We ran r2SCAN+rVV10 on hydroxylated anatase TiO2(001) with 4.7 × 10¹⁴ terminal OH cm⁻² and 6.2 × 10¹⁴ adsorbed HF cm⁻² (1.28 nm² surface cell) (remark: a rebuilt layer, which a real surface needn't reach) and found that its mean Bader charge before the modification (surface Ti bonded to 1 F of the added atoms) is 2.31 e, its mean Bader charge after the modification (surface Ti bonded to 1 F of the added atoms) is 2.38 e, its mean length of the intact back bonds to O before the modification (surface Ti bonded to 1 F of the added atoms) is 1.907 Å and its mean length of the intact back bonds to O after the modification (surface Ti bonded to 1 F of the added atoms) is 1.942 Å.
We ran r2SCAN+rVV10 on an a-HfO2 surface prepared with 6.7 OH per nm² and then dosed to an uptake of 6.7 HF per nm² (1.20 nm² surface cell) (remark: a rebuilt layer, which a real surface needn't reach; one patch of a glass that a learned potential made) and found that its mean Bader charge before the modification (lifted surface O bonded to 1 H of the added atoms) is -1.28 e and its mean Bader charge after the modification (lifted surface O bonded to 1 H of the added atoms) is -1.22 e.
We ran r2SCAN+rVV10 on initially clean NiAl(110) after adsorption of 13.0 N atoms per nm² (0.92 nm² surface cell) (remark: a rebuilt layer, which a real surface needn't reach) and found that its mean Bader charge before the modification (lifted surface Ni bonded to 2 N of the added atoms) is -1.81 e, its mean Bader charge after the modification (lifted surface Ni bonded to 2 N of the added atoms) is 0.04 e, its mean length of the intact back bonds to Al before the modification (lifted surface Ni bonded to 2 N of the added atoms) is 2.482 Å and its mean length of the intact back bonds to Al after the modification (lifted surface Ni bonded to 2 N of the added atoms) is 2.707 Å.
When Al(110) slab, initially bare, with N surface coverage of 13.3 atoms per square nanometre (0.90 nm² surface cell) is calculated with r2SCAN+rVV10 (remark: a rebuilt layer, which a real surface needn't reach), the mean Bader charge before the modification (lifted surface Al bonded to 3 N of the added atoms) is 0.07 e, the mean Bader charge after the modification (lifted surface Al bonded to 3 N of the added atoms) is 2.42 e, the mean length of the intact back bonds to Al before the modification (lifted surface Al bonded to 3 N of the added atoms) is 2.796 Å and the mean length of the intact back bonds to Al after the modification (lifted surface Al bonded to 3 N of the added atoms) is 3.020 Å.
When initially bare Cu(111), after adsorbing 6.1 S per nm² (0.66 nm² cell) is calculated with r2SCAN+rVV10, the mean Bader charge before the modification (surface Cu bonded to 1 S of the added atoms) is -0.03 e, the mean Bader charge after the modification (surface Cu bonded to 1 S of the added atoms) is 0.19 e, the mean length of the intact back bonds to Cu before the modification (surface Cu bonded to 1 S of the added atoms) is 2.513 Å and the mean length of the intact back bonds to Cu after the modification (surface Cu bonded to 1 S of the added atoms) is 2.518 Å.
We ran r2SCAN+rVV10 on HF/InP(110) (8.2 molecules nm⁻² adsorbed on the clean surface) (1.47 nm² surface cell) (remark: a rebuilt layer, which a real surface needn't reach) and found that its mean Bader charge before the modification (lifted surface P bonded to 2 H of the added atoms) is -0.82 e, its mean Bader charge after the modification (lifted surface P bonded to 2 H of the added atoms) is 0.77 e, its mean length of the intact back bonds to In before the modification (lifted surface P bonded to 2 H of the added atoms) is 2.509 Å and its mean length of the intact back bonds to In after the modification (lifted surface P bonded to 2 H of the added atoms) is 2.489 Å.
We ran r2SCAN+rVV10 on fluorinated α-Al2O3(0001), with 15.3 bridging F per nm², after adsorbing 5.8 HF per nm² (1.37 nm² cell) (remark: a rebuilt layer, which a real surface needn't reach) and found that its mean Bader charge before the modification (surface Al bonded to 1 F of the added atoms) is 2.60 e, its mean Bader charge after the modification (surface Al bonded to 1 F of the added atoms) is 2.61 e, its mean length of the intact back bonds to F, O before the modification (surface Al bonded to 1 F of the added atoms) is 1.900 Å and its mean length of the intact back bonds to F, O after the modification (surface Al bonded to 1 F of the added atoms) is 1.869 Å.
We ran r2SCAN+rVV10 on Ir(111) slab, initially bare, with I surface coverage of 7.9 atoms per square nanometre (0.76 nm² surface cell) and found that its mean Bader charge before the modification (surface Ir bonded to 1 I of the added atoms) is -0.07 e, its mean Bader charge after the modification (surface Ir bonded to 1 I of the added atoms) is -0.02 e, its mean length of the intact back bonds to Ir before the modification (surface Ir bonded to 1 I of the added atoms) is 2.699 Å and its mean length of the intact back bonds to Ir after the modification (surface Ir bonded to 1 I of the added atoms) is 2.703 Å.